DFT results

* Cs2PtO2 [Cmcm]: DFT-PBE volume 26.0 Å³ per atom